With HSEsol, we obtain for PbSn4S2Te3 (space group I4mm) a calculated smallest direct gap of 0.320 eV. With PBEsol+D3(BJ), we obtain for B3Sb2As (space group Imm2) a calculated smallest direct gap of 1.191 eV. Calculations on Zn2STe (space group P-4m2) with PBE yield a calculated smallest direct gap of 0.892 eV. With B3LYP, we obtain for Ge2Sc2Te5 (space group P-3m1) a calculated smallest direct gap of 1.540 eV. Calculations on HfMoO5 (space group I4mm) with PBE yield a calculated smallest direct gap of 0.998 eV. With LDA, we obtain for Al2AsSb (space group R3m) (ε_biax = +1.5% in the (0001) plane, all other strains zero) a calculated smallest direct gap of 0.331 eV. Calculations on Ba6SiGeO10 (space group I-42m) (under biaxial strain of +1% in the (110) plane) with HSE06@PBE yield a calculated smallest direct gap of 4.870 eV. With HSE06, we obtain for Li5NCl2 (space group R-3m) (-1.5% uniaxial strain along [1-100]) a calculated smallest direct gap of 3.228 eV.